Relaxed structures from a DFT study of a vacancy of Ge next to interstitial O in SiGe (F-43m)

They can include metastable forms and reference structures, such as a clean host or a free molecule. Learned potentials proposed many of the starting structures, and made any amorphous part.

A periodic cell (Ge107OSi108, charge -2), relaxed in HSE06:
216
Lattice="-0.0001 0 -16.6403 16.6402 0 0.0001 0 -16.6402 0" pbc="T T T"
Ge 5.5 -16.631 -16.633
Ge 11.077 -16.631 -16.632
Ge 8.323 -8.306 -16.638
Ge 5.561 -5.56 -16.634
Ge 0.01 -5.532 -16.632
Ge 11.114 -5.522 -16.632
Ge 2.862 -2.795 -16.604
Ge 8.306 -2.768 -16.638
Ge 13.91 -2.701 -16.604
Ge 2.565 -14.041 -16.457
Si 16.44 -16.106 -16.108
Si 4.122 -12.55 -15.354
Si 6.909 -15.254 -15.256
Si 9.686 -12.471 -15.255
Si 15.238 -12.509 -15.28
Si 1.378 -9.736 -15.267
Si 6.926 -9.704 -15.267
Si 12.485 -9.71 -15.26
Si 4.146 -6.933 -15.255
Si 9.721 -6.922 -15.253
Si 15.261 -6.93 -15.254
Si 1.386 -4.128 -15.253
Si 12.446 -15.237 -15.239
Si 6.926 -4.156 -15.242
Si 12.508 -4.127 -15.245
Si 9.693 -1.385 -15.247
Si 4.112 -1.318 -15.17
Si 15.232 -1.273 -15.148
Ge 16.597 -14.231 -14.233
Ge 2.565 -16.456 -14.042
Ge 8.303 -16.637 -13.866
Ge 5.5 -13.878 -13.88
Ge 11.065 -13.855 -13.857
Ge 2.772 -11.169 -13.929
Ge 8.3 -11.091 -13.866
Ge 13.875 -11.107 -13.879
Ge 0.007 -8.332 -13.878
Ge 5.521 -8.341 -13.875
Ge 11.101 -8.322 -13.869
Ge 8.308 -5.56 -13.866
Ge 2.765 -5.532 -13.865
Ge 13.88 -5.537 -13.863
Ge 5.535 -2.753 -13.871
Ge 11.069 -2.788 -13.862
Ge 0.029 -2.715 -13.84
Ge 13.755 -0.007 -13.786
Si 1.362 -12.711 -12.713
Si 4.122 -15.352 -12.552
Si 9.686 -15.253 -12.473
Si 15.238 -15.278 -12.511
Si 6.906 -12.499 -12.501
Si 12.481 -12.482 -12.484
Si 4.125 -9.754 -12.509
Si 9.704 -9.711 -12.487
Si 15.264 -9.731 -12.496
Si 6.915 -6.953 -12.487
Si 1.384 -6.937 -12.487
Si 12.495 -6.939 -12.483
Si 4.161 -4.151 -12.476
Si 9.697 -4.182 -12.474
Si 15.271 -4.139 -12.49
Si 6.936 -1.398 -12.471
Si 1.482 -1.341 -12.507
Si 12.411 -1.413 -12.434
Ge 2.772 -13.927 -11.171
Ge 0.023 -11.229 -11.231
Ge 11.06 -16.639 -11.066
Ge 8.3 -13.864 -11.093
Ge 13.875 -13.877 -11.109
Ge 5.531 -11.108 -11.109
Ge 11.094 -11.096 -11.098
Ge 2.767 -8.345 -11.115
Ge 8.315 -8.327 -11.099
Ge 13.884 -8.334 -11.098
Ge 5.538 -5.556 -11.1
Ge 11.103 -5.556 -11.091
Ge 0.003 -5.542 -11.096
Ge 2.764 -2.776 -11.086
Ge 8.323 -2.782 -11.087
Ge 13.867 -2.775 -11.089
Ge 0.007 -0.027 -11.128
Ge 5.543 0.001 -11.108
Si 4.125 -12.507 -9.756
Si 1.374 -9.781 -9.783
Si 1.378 -15.265 -9.738
Si 6.926 -15.265 -9.706
Si 12.485 -15.258 -9.711
Si 9.704 -12.485 -9.713
Si 15.264 -12.494 -9.733
Si 6.923 -9.719 -9.721
Si 12.484 -9.709 -9.711
Si 4.151 -6.951 -9.718
Si 9.705 -6.939 -9.71
Si 15.26 -6.936 -9.71
Si 1.394 -4.166 -9.7
Si 6.927 -4.168 -9.707
Si 12.488 -4.165 -9.7
Si 4.165 -1.391 -9.712
Si 9.696 -1.393 -9.684
Si 15.262 -1.383 -9.713
Ge 0.01 -8.356 -8.358
Ge 8.323 -16.636 -8.308
Ge 0.007 -13.876 -8.334
Ge 5.521 -13.873 -8.343
Ge 11.101 -13.867 -8.324
Ge 2.767 -11.113 -8.347
Ge 8.315 -11.097 -8.329
Ge 13.884 -11.096 -8.336
Ge 5.545 -8.327 -8.329
Ge 11.097 -8.321 -8.323
Ge 2.773 -5.559 -8.322
Ge 8.323 -5.547 -8.32
Ge 13.879 -5.546 -8.31
Ge 0.002 -2.774 -8.319
Ge 5.547 -2.773 -8.318
Ge 11.106 -2.772 -8.309
Ge 2.768 0 -8.333
Ge 13.874 -0.001 -8.319
Si 6.915 -12.485 -6.955
Si 4.151 -9.716 -6.953
Si 4.146 -15.253 -6.934
Si 9.721 -15.252 -6.924
Si 15.261 -15.252 -6.932
Si 1.385 -12.485 -6.939
Si 12.495 -12.481 -6.94
Si 9.705 -9.708 -6.941
Si 15.26 -9.709 -6.938
Si 1.386 -6.944 -6.946
Si 6.932 -6.936 -6.938
Si 12.483 -6.931 -6.932
Si 4.159 -4.165 -6.934
Si 9.712 -4.159 -6.93
Si 15.26 -4.149 -6.917
Si 1.387 -1.382 -6.932
Si 6.941 -1.387 -6.933
Si 12.494 -1.381 -6.917
Ge 5.561 -16.632 -5.562
Ge 8.309 -13.864 -5.562
Ge 5.538 -11.098 -5.558
Ge 11.103 -11.089 -5.558
Ge 2.773 -8.32 -5.561
Ge 0.01 -16.63 -5.534
Ge 11.114 -16.63 -5.523
Ge 2.765 -13.864 -5.533
Ge 13.881 -13.862 -5.539
Ge 0.003 -11.094 -5.544
Ge 8.323 -8.318 -5.549
Ge 13.879 -8.308 -5.548
Ge 0.015 -5.53 -5.532
Ge 5.552 -5.545 -5.546
Ge 11.103 -5.539 -5.541
Ge 2.78 -2.767 -5.545
Ge 8.331 -2.767 -5.542
Ge 13.886 -2.753 -5.515
Si 6.926 -15.24 -4.158
Si 4.161 -12.474 -4.153
Si 9.697 -12.472 -4.184
Si 1.394 -9.698 -4.168
Si 6.927 -9.705 -4.17
Si 12.488 -9.699 -4.167
Si 4.159 -6.932 -4.167
Si 9.712 -6.928 -4.161
Si 15.261 -6.915 -4.15
Si 6.944 -4.157 -4.159
Si 4.19 -1.382 -4.18
Si 1.386 -15.251 -4.13
Si 12.508 -15.243 -4.129
Si 15.271 -12.488 -4.141
Si 1.392 -4.117 -4.119
Si 12.487 -4.146 -4.148
Si 9.712 -1.376 -4.147
Si 15.274 -1.357 -4.115
Ge 2.863 -16.602 -2.797
Ge 8.306 -16.636 -2.77
Ge 5.535 -13.87 -2.755
Ge 11.069 -13.86 -2.789
Ge 2.764 -11.084 -2.778
Ge 8.323 -11.085 -2.784
Ge 13.867 -11.087 -2.777
Ge 0.002 -8.317 -2.776
Ge 5.547 -8.316 -2.775
Ge 11.106 -8.307 -2.773
Ge 2.78 -5.543 -2.768
Ge 8.331 -5.54 -2.769
Ge 13.886 -5.513 -2.755
Ge 5.558 -2.771 -2.773
Ge 11.105 -2.757 -2.758
Ge 13.91 -16.602 -2.703
Ge 0.029 -13.838 -2.717
Ge 0.045 -2.683 -2.685
Si 9.693 -15.246 -1.387
Si 6.936 -12.469 -1.4
Si 12.411 -12.433 -1.414
Si 4.165 -9.71 -1.393
Si 9.696 -9.683 -1.395
Si 15.262 -9.711 -1.385
Si 1.387 -6.93 -1.384
Si 6.941 -6.932 -1.389
Si 12.494 -6.916 -1.382
Si 4.19 -4.178 -1.384
Si 9.712 -4.146 -1.377
Si 15.274 -4.114 -1.359
Si 6.912 -1.368 -1.37
Si 12.491 -1.364 -1.365
Si 4.112 -15.168 -1.32
Si 15.232 -15.147 -1.275
Si 1.482 -12.506 -1.342
Si 1.582 -1.333 -1.334
O 1.03 -0.237 -0.239
Ge 8.303 -13.865 0.001
Ge 13.756 -13.785 -0.009
Ge 0.007 -11.126 -0.029
Ge 5.543 -11.106 -0.001
Ge 11.06 -11.064 0
Ge 2.768 -8.331 -0.002
Ge 13.874 -8.317 -0.003

A periodic cell (Ge107OSi108), relaxed in HSE06:
216
Lattice="-0.0001 0 -16.6403 16.6402 0 0.0001 0 -16.6402 0" pbc="T T T"
Ge 11.096 -16.637 -16.614
Ge 16.633 -16.633 -16.635
Ge 8.327 -13.876 -16.625
Ge 13.847 -13.873 -16.611
Ge 11.081 -11.15 -16.584
Ge 13.855 -8.323 -16.637
Ge 11.106 -5.486 -16.58
Ge 8.346 -2.768 -16.61
Ge 13.86 -2.759 -16.617
Si 1.409 -15.248 -15.277
Si 6.91 -15.246 -15.26
Si 4.157 -12.468 -15.266
Si 15.256 -12.479 -15.255
Si 1.378 -9.699 -15.255
Si 6.951 -9.711 -15.253
Si 4.168 -6.938 -15.254
Si 15.235 -6.925 -15.25
Si 1.388 -4.169 -15.263
Si 6.936 -4.159 -15.254
Si 4.141 -1.391 -15.276
Si 12.478 -15.271 -15.199
Si 12.474 -9.721 -15.245
Si 9.715 -6.921 -15.246
Si 9.722 -1.37 -15.2
Si 15.262 -1.389 -15.235
Si 9.717 -12.584 -15.149
Si 12.47 -4.048 -15.142
Ge 5.528 -13.86 -13.874
Ge 0.058 -13.835 -13.899
Ge 2.786 -11.07 -13.873
Ge 8.327 -11.109 -13.858
Ge 13.847 -11.123 -13.86
Ge 5.571 -8.31 -13.866
Ge 11.095 -8.319 -13.863
Ge 16.616 -8.325 -13.865
Ge 2.76 -5.566 -13.872
Ge 8.346 -5.516 -13.862
Ge 13.86 -5.523 -13.853
Ge 0.019 -2.775 -13.869
Ge 5.497 -2.8 -13.894
Ge 2.776 0.001 -13.878
Ge 8.248 -0.027 -13.876
Ge 13.92 -16.611 -13.83
Ge 11.054 -14.056 -13.677
Ge 11.15 -2.561 -13.655
Si 4.15 -15.249 -12.485
Si 15.345 -15.219 -12.515
Si 1.409 -12.456 -12.486
Si 6.91 -12.474 -12.488
Si 12.478 -12.535 -12.463
Si 4.171 -9.688 -12.481
Si 9.716 -9.717 -12.477
Si 15.231 -9.72 -12.479
Si 1.367 -6.94 -12.48
Si 6.959 -6.918 -12.478
Si 12.473 -6.921 -12.476
Si 4.141 -4.182 -12.486
Si 9.722 -4.106 -12.464
Si 15.262 -4.141 -12.483
Si 1.403 -1.389 -12.483
Si 6.856 -1.417 -12.511
Si 9.531 -15.486 -12.248
Si 12.588 -1.06 -12.154
Ge 2.776 -13.856 -11.094
Ge 8.248 -13.857 -11.066
Ge 13.919 -13.904 -11.123
Ge 5.542 -11.084 -11.089
Ge 11.096 -11.12 -11.096
Ge 16.633 -11.099 -11.1
Ge 2.765 -8.32 -11.094
Ge 8.336 -8.32 -11.094
Ge 13.854 -8.32 -11.094
Ge 5.542 -5.555 -11.099
Ge 11.096 -5.52 -11.091
Ge 16.633 -5.541 -11.087
Ge 2.776 -2.784 -11.093
Ge 8.248 -2.782 -11.122
Ge 13.92 -2.736 -11.065
Ge 0.029 0 -11.094
Ge 5.523 0 -11.094
O 9.948 0.001 -11.094
Si 12.588 -15.58 -10.034
Si 9.532 -1.153 -9.94
Si 1.403 -15.251 -9.705
Si 6.856 -15.223 -9.677
Si 4.141 -12.457 -9.702
Si 9.722 -12.534 -9.723
Si 15.262 -12.499 -9.704
Si 1.367 -9.7 -9.707
Si 6.959 -9.721 -9.709
Si 12.473 -9.719 -9.712
Si 4.171 -6.951 -9.706
Si 9.716 -6.922 -9.71
Si 15.231 -6.92 -9.708
Si 1.409 -4.183 -9.702
Si 6.91 -4.166 -9.7
Si 12.478 -4.105 -9.725
Si 4.15 -1.391 -9.703
Si 15.345 -1.421 -9.673
Ge 11.15 -14.078 -8.532
Ge 11.054 -2.583 -8.511
Ge 13.92 -0.028 -8.358
Ge 8.249 -16.612 -8.312
Ge 0.019 -13.864 -8.318
Ge 5.497 -13.839 -8.293
Ge 2.76 -11.074 -8.316
Ge 8.346 -11.124 -8.326
Ge 13.86 -11.117 -8.335
Ge 5.571 -8.329 -8.322
Ge 11.095 -8.32 -8.325
Ge 16.616 -8.315 -8.322
Ge 2.786 -5.57 -8.315
Ge 8.327 -5.53 -8.33
Ge 13.847 -5.516 -8.327
Ge 0.058 -2.804 -8.289
Ge 5.529 -2.78 -8.314
Ge 2.776 0 -8.31
Si 9.722 -15.269 -6.988
Si 15.262 -15.25 -6.952
Si 12.47 -12.591 -7.045
Si 9.718 -4.055 -7.039
Si 12.478 -1.369 -6.989
Si 4.142 -15.248 -6.911
Si 1.388 -12.47 -6.924
Si 6.936 -12.48 -6.934
Si 4.168 -9.702 -6.934
Si 9.715 -9.719 -6.941
Si 15.235 -9.715 -6.937
Si 1.378 -6.941 -6.933
Si 6.951 -6.929 -6.935
Si 12.474 -6.919 -6.942
Si 4.157 -4.171 -6.922
Si 15.256 -4.161 -6.932
Si 1.409 -1.392 -6.91
Si 6.91 -1.394 -6.928
Ge 8.347 -13.872 -5.578
Ge 13.86 -13.881 -5.57
Ge 11.106 -11.153 -5.607
Ge 13.855 -8.317 -5.551
Ge 11.081 -5.49 -5.604
Ge 8.327 -2.764 -5.563
Ge 13.847 -2.766 -5.577
Ge 11.096 -0.002 -5.574
Ge 16.633 -0.006 -5.553
Ge 5.542 -16.635 -5.538
Ge 2.76 -13.862 -5.528
Ge 5.553 -11.091 -5.545
Ge 16.628 -11.091 -5.544
Ge 2.774 -8.321 -5.548
Ge 8.332 -8.324 -5.549
Ge 5.557 -5.551 -5.543
Ge 16.635 -5.551 -5.543
Ge 2.786 -2.779 -5.524
Si 1.367 -15.253 -4.154
Si 6.959 -15.256 -4.175
Si 12.473 -15.258 -4.172
Si 4.168 -12.48 -4.156
Si 9.715 -12.488 -4.173
Si 15.235 -12.484 -4.168
Si 1.385 -9.708 -4.161
Si 6.94 -9.704 -4.158
Si 12.473 -9.731 -4.185
Si 4.161 -6.933 -4.16
Si 9.715 -6.91 -4.183
Si 15.247 -6.937 -4.157
Si 1.378 -4.161 -4.153
Si 6.951 -4.159 -4.165
Si 12.474 -4.151 -4.175
Si 9.716 -1.383 -4.171
Si 15.231 -1.385 -4.174
Si 4.171 -1.387 -4.142
Ge 5.571 -13.868 -2.783
Ge 11.095 -13.871 -2.774
Ge 16.616 -13.868 -2.768
Ge 2.774 -11.094 -2.775
Ge 8.332 -11.095 -2.778
Ge 13.855 -11.097 -2.771
Ge -0.001 -8.32 -2.774
Ge 5.548 -8.32 -2.774
Ge 11.094 -8.32 -2.774
Ge 2.774 -5.546 -2.773
Ge 8.332 -5.545 -2.769
Ge 13.855 -5.543 -2.777
Ge 5.571 -2.772 -2.764
Ge 11.095 -2.769 -2.773
Ge 16.616 -2.771 -2.779
Ge 2.765 0 -2.774
Ge 8.336 0 -2.774
Ge 13.854 0 -2.774
Si 4.171 -15.252 -1.405
Si 9.716 -15.256 -1.376
Si 15.231 -15.255 -1.373
Si 1.378 -12.479 -1.395
Si 6.951 -12.481 -1.383
Si 12.474 -12.489 -1.373
Si 4.161 -9.706 -1.387
Si 9.715 -9.729 -1.364
Si 15.247 -9.703 -1.39
Si 1.385 -6.932 -1.386
Si 6.94 -6.936 -1.39
Si 12.473 -6.909 -1.363
Si 4.168 -4.16 -1.392
Si 9.715 -4.152 -1.374
Si 15.235 -4.156 -1.379
Si 1.367 -1.386 -1.393
Si 6.959 -1.384 -1.372
Si 12.473 -1.382 -1.375
Ge 2.786 -13.861 -0.024
Ge 5.557 -11.089 -0.005
Ge 16.635 -11.089 -0.005
Ge 2.774 -8.319 0
Ge 8.332 -8.315 0.002
Ge 5.553 -5.549 -0.002
Ge 16.628 -5.549 -0.003
Ge 2.76 -2.778 -0.02
Ge 5.542 -0.005 -0.009

A periodic cell (Ge107OSi108), relaxed in HSE06:
216
Lattice="-0.0001 0 -16.6403 16.6402 0 0.0001 0 -16.6402 0" pbc="T T T"
Ge 11.07 -16.637 -16.638
Ge 16.629 -11.141 -16.619
Ge 2.76 -8.331 -16.636
Ge 8.313 -8.312 -16.638
Ge 13.882 -8.328 -16.637
Ge 5.553 -5.565 -16.638
Ge 0.004 -5.535 -16.638
Ge 11.114 -5.543 -16.636
Ge 2.847 -2.81 -16.636
Ge 13.874 -2.721 -16.626
Ge 2.821 -14.104 -16.417
Si 16.374 -16.135 -16.135
Si 6.948 -15.254 -15.255
Si 9.692 -12.463 -15.251
Si 15.185 -12.501 -15.263
Si 1.378 -9.734 -15.255
Si 12.476 -9.702 -15.256
Si 4.142 -6.934 -15.254
Si 9.71 -6.926 -15.253
Si 15.263 -6.931 -15.253
Si 6.93 -4.162 -15.259
Si 1.385 -4.132 -15.263
Si 4.197 -1.365 -15.278
Si 9.699 -1.395 -15.251
Si 12.425 -15.239 -15.239
Si 4.191 -12.517 -15.248
Si 6.925 -9.704 -15.249
Si 12.495 -4.14 -15.247
Si 15.177 -1.29 -15.171
Ge 16.53 -14.203 -14.203
Ge 2.823 -16.419 -14.103
Ge 11.059 -13.85 -13.851
Ge 2.754 -11.158 -13.893
Ge 8.324 -11.07 -13.859
Ge 13.847 -11.093 -13.856
Ge 0.001 -8.33 -13.871
Ge 5.513 -8.338 -13.869
Ge 11.103 -8.306 -13.864
Ge 8.301 -5.56 -13.864
Ge 2.758 -5.533 -13.87
Ge 13.886 -5.53 -13.869
Ge 5.556 -2.763 -13.863
Ge 11.067 -2.795 -13.861
Ge 0.007 -2.704 -13.89
Ge 8.324 -0.001 -13.862
Ge 5.604 -13.845 -13.846
Ge 13.731 -0.008 -13.789
Si 1.329 -12.695 -12.696
Si 1.414 -1.226 -12.626
Si 9.692 -15.25 -12.463
Si 15.185 -15.262 -12.501
Si 4.191 -15.246 -12.517
Si 6.963 -12.46 -12.46
Si 12.456 -12.469 -12.47
Si 4.126 -9.745 -12.492
Si 9.711 -9.687 -12.475
Si 15.254 -9.722 -12.488
Si 1.382 -6.934 -12.486
Si 6.904 -6.944 -12.484
Si 12.5 -6.925 -12.48
Si 9.691 -4.183 -12.475
Si 4.149 -4.14 -12.493
Si 15.273 -4.125 -12.495
Si 6.946 -1.392 -12.476
Si 12.4 -1.416 -12.431
Ge 2.754 -13.892 -11.158
Ge 0.004 -11.212 -11.213
Ge 2.763 -2.688 -11.174
Ge 11.058 -16.638 -11.06
Ge 16.629 -16.619 -11.142
Ge 8.324 -13.858 -11.071
Ge 13.847 -13.855 -11.094
Ge 5.536 -11.096 -11.096
Ge 11.084 -11.08 -11.08
Ge 2.76 -8.339 -11.106
Ge 8.306 -8.314 -11.093
Ge 13.881 -8.322 -11.091
Ge 11.1 -5.552 -11.09
Ge 0.002 -5.531 -11.105
Ge 5.526 -5.544 -11.099
Ge 8.322 -2.784 -11.084
Ge 13.864 -2.772 -11.094
Ge 5.555 -0.005 -11.105
Si 1.369 -9.773 -9.773
Si 1.39 -4.115 -9.751
Si 1.378 -15.254 -9.734
Si 12.476 -15.256 -9.702
Si 6.924 -15.249 -9.705
Si 4.126 -12.491 -9.745
Si 9.711 -12.475 -9.687
Si 15.254 -12.487 -9.722
Si 6.921 -9.707 -9.708
Si 12.486 -9.701 -9.701
Si 4.144 -6.943 -9.716
Si 9.703 -6.934 -9.708
Si 15.261 -6.926 -9.708
Si 6.921 -4.166 -9.708
Si 12.487 -4.162 -9.703
Si 4.153 -1.373 -9.723
Si 9.691 -1.392 -9.683
Si 15.265 -1.379 -9.729
Ge 2.76 -16.635 -8.332
Ge 8.312 -16.637 -8.313
Ge 13.882 -16.636 -8.328
Ge 0.001 -13.87 -8.331
Ge 5.513 -13.868 -8.338
Ge 11.103 -13.863 -8.307
Ge 2.76 -11.106 -8.339
Ge 8.306 -11.092 -8.315
Ge 13.881 -11.091 -8.322
Ge 0.005 -8.349 -8.35
Ge 5.537 -8.32 -8.321
Ge 11.091 -8.318 -8.318
Ge 2.765 -5.535 -8.345
Ge 8.318 -5.546 -8.321
Ge 13.874 -5.544 -8.311
Ge 0.001 -2.765 -8.33
Ge 5.533 -2.773 -8.33
Ge 11.104 -2.772 -8.312
Si 4.142 -15.254 -6.934
Si 9.71 -15.252 -6.926
Si 15.263 -15.253 -6.931
Si 1.382 -12.485 -6.934
Si 6.904 -12.484 -6.945
Si 12.5 -12.48 -6.925
Si 4.144 -9.716 -6.944
Si 9.703 -9.708 -6.934
Si 15.261 -9.707 -6.926
Si 1.383 -6.94 -6.941
Si 6.931 -6.937 -6.937
Si 12.481 -6.931 -6.932
Si 4.152 -4.166 -6.94
Si 9.711 -4.161 -6.936
Si 15.262 -4.15 -6.926
Si 1.385 -1.383 -6.934
Si 6.929 -1.389 -6.943
Si 12.501 -1.383 -6.931
Ge 5.553 -16.637 -5.565
Ge 8.301 -13.864 -5.56
Ge 11.1 -11.09 -5.552
Ge 5.543 -5.553 -5.553
Ge 8.322 -2.774 -5.556
Ge 0.004 -16.638 -5.535
Ge 11.114 -16.636 -5.543
Ge 2.758 -13.87 -5.533
Ge 13.886 -13.868 -5.531
Ge 0.002 -11.104 -5.531
Ge 5.526 -11.098 -5.544
Ge 2.765 -8.344 -5.535
Ge 8.318 -8.321 -5.547
Ge 13.874 -8.31 -5.545
Ge 0.011 -5.528 -5.529
Ge 11.098 -5.544 -5.544
Ge 2.772 -2.774 -5.549
Ge 13.885 -2.759 -5.525
Si 6.93 -15.258 -4.163
Si 9.691 -12.474 -4.183
Si 6.921 -9.708 -4.166
Si 12.487 -9.702 -4.163
Si 4.152 -6.94 -4.166
Si 9.711 -6.935 -4.161
Si 15.262 -6.926 -4.15
Si 6.942 -4.171 -4.171
Si 12.49 -4.157 -4.157
Si 4.191 -1.4 -4.189
Si 9.719 -1.388 -4.174
Si 1.385 -15.262 -4.132
Si 12.495 -15.246 -4.141
Si 4.149 -12.493 -4.14
Si 15.273 -12.495 -4.125
Si 1.39 -9.75 -4.115
Si 1.385 -4.115 -4.115
Si 15.264 -1.363 -4.121
Ge 2.847 -16.635 -2.81
Ge 5.556 -13.862 -2.763
Ge 11.067 -13.861 -2.795
Ge 8.322 -11.083 -2.784
Ge 13.864 -11.094 -2.772
Ge 0.001 -8.33 -2.765
Ge 5.533 -8.329 -2.773
Ge 11.104 -8.312 -2.772
Ge 8.322 -5.555 -2.774
Ge 2.772 -5.549 -2.775
Ge 13.885 -5.525 -2.759
Ge 5.564 -2.785 -2.785
Ge 11.094 -2.775 -2.776
Ge 8.333 -0.004 -2.793
Ge 13.874 -16.626 -2.721
Ge 0.008 -13.889 -2.705
Ge 2.763 -11.173 -2.688
Ge 0.03 -2.68 -2.68
Si 4.196 -15.276 -1.364
Si 9.699 -15.25 -1.395
Si 6.946 -12.475 -1.392
Si 12.4 -12.431 -1.417
Si 4.153 -9.722 -1.374
Si 9.692 -9.683 -1.393
Si 15.265 -9.729 -1.379
Si 1.385 -6.933 -1.384
Si 6.929 -6.942 -1.39
Si 12.501 -6.931 -1.383
Si 4.192 -4.189 -1.401
Si 9.719 -4.173 -1.389
Si 15.264 -4.121 -1.363
Si 6.973 -1.411 -1.411
Si 12.463 -1.379 -1.38
Si 15.177 -15.17 -1.29
Si 1.556 -1.322 -1.322
Si 1.415 -12.626 -1.226
O 1.041 -0.208 -0.208
Ge 8.324 -13.862 -0.001
Ge 13.731 -13.789 -0.008
Ge 5.555 -11.105 -0.006
Ge 11.059 -11.059 0.001
Ge 8.333 -2.792 -0.004
Ge 5.611 -0.028 -0.028
